DFT results

PET-OMat-S (machine-learned potential) run on ZnMgLi2N2(11-20) slab [R3m, No. 160], film 8.7 angstroms in thickness finished: surface energy γ = 1.16 J/m^2
HSE06 run on LaAgCdP2 [P3m1], neutral Cd vacancy, 45-atom cell, from the pure elements (remark: doubtful: it includes the strain energy of another functional's geometry) finished: E_f = 2.70 eV
r2SCAN run on TiFe7 [Im-3m] (remark: doubtful) finished: electronic density of states near the Fermi level (within about 0.4 eV) = 0.727 states/eV per atom, spin polarization near the Fermi level = -52.40 %, maximum atom-resolved spin moment = 2.653 μ_B
PET-OMat-S (machine-learned potential) run on Ta3W2 [I4/mmm], neutral H interstitial, 25-atom cell, W-rich finished: E_f = -0.39 eV
PBEsol run on TaMn2Ge [Fm-3m], (110) surface, 4.2 Å film finished: surface energy γ = 2.25 J/m^2
HSE06 run on HgCdSeTe(11-20) slab [R3m, No. 160], film 6.7 angstroms in thickness finished: calculated electronic band gap = 1.67 eV
r2SCAN run on ZnMgSSe [Pm, No. 6], Ga on the Zn site (next to 1 S and 3 Se), with 12.5% gallium finished: cell spin magnetic moment = 0.921 μ_B, maximum atom-resolved spin moment = 0.259 μ_B
HISS run on WSnCdO6 [P42nm, No. 102] finished: conduction-band effective mass = 0.83 m_e
r2SCAN run on FeCoNi, (001) film, about 11 Å thick (on the ordered crystal's own axes) finished: work function φ = 4.03 eV
PBEsol run on Pt2Mg5 [C2/c, No. 15] finished: volume per atom = 18.8 A^3/atom
r2SCAN run on ZrTa2C [Cmmm] finished: formation energy = -0.51 eV per atom
PBEsol run on MgZn3S2Te2 [Pm] finished: θ_D from the mean sound velocity = 249.9 K